Computed values

- non-crystalline As31Te56.6Se12.4: HSE06 (remark: a learned potential made the glass) computed band gap E_g excluding band-tail states 1.40 eV
- non-crystalline Ge16As6Te8.6Se69.4: HSE06 (remark: a learned potential made the glass) computed band gap E_g excluding band-tail states 2.11 eV
- amorphous As24Ga11.5Te64.5: HSE06 (remark: a learned potential made the glass) computed band gap E_g excluding band-tail states 1.43 eV
- amorphous As24Sb23Si11.5S35.7Te5.8: HSE06 (remark: a learned potential made the glass) computed band gap E_g excluding band-tail states 1.96 eV
- non-crystalline Ge33Sb7Se60: r²SCAN+D3 (remark: a learned potential made the glass) computed band gap E_g excluding band-tail states 1.60 eV
- non-crystalline Ge5Si18Te26.9Se50: HSE06 (remark: a learned potential made the glass) computed band gap E_g excluding band-tail states 2.07 eV
- non-crystalline Si11.5As37Se51.5: HSE06 (remark: a learned potential made the glass) computed band gap E_g excluding band-tail states 2.34 eV
- non-crystalline Ga11Ge8Sb13Se68: HSE06 (remark: a learned potential made the glass) computed band gap E_g excluding band-tail states 1.98 eV
- amorphous Sb9Si8Te63.1Se19.9: HSE06 (remark: a learned potential made the glass) computed band gap E_g excluding band-tail states 1.40 eV
- amorphous Ge22Se44.5Te33.5: r²SCAN+D3 (remark: a learned potential made the glass) computed band gap E_g excluding band-tail states 1.36 eV
- non-crystalline Ge31As19Te50: HSE06 (remark: a learned potential made the glass) computed band gap E_g excluding band-tail states 1.38 eV
- amorphous Ga10Si8Te82: HSE06 (remark: a learned potential made the glass) computed band gap E_g excluding band-tail states 1.30 eV